* AcBr2F (space group R3m): DFT-HSE06 calculated min. direct gap 5.60 eV
* Li2InPO2N2 (space group Pmn21): DFT-HSE06 calculated min. direct gap 3.76 eV, density ρ 4.14 g/cm3, energy relative to competing phases 162 meV/atom
* ScAlRhTa3O6F12 (space group P-1): DFT-HSE06 calculated min. direct gap 2.87 eV, calculated band gap in the presence of spin-orbit coupling 2.84 eV
* Ca2Mg(CO3)3 (space group P-3c1): DFT-r2SCAN calculated min. direct gap 6.02 eV
* Ga4GeS4 (space group Pa-3): HSEsol calculated min. direct gap 2.94 eV, calculated band gap in the presence of spin-orbit coupling 2.90 eV, density ρ 4.30 g/cm3, energy relative to competing phases 2 meV/atom
* ZnAl2GeN4 (space group I-42m): DFT-r2SCAN calculated min. direct gap 3.37 eV
* Mn5Ti3Ge2O20 (space group P2/c): r²SCAN+U calculated min. direct gap 1.80 eV
* Zn3BeSe4 (space group P-43m): DFT-HSE06 calculated min. direct gap 2.99 eV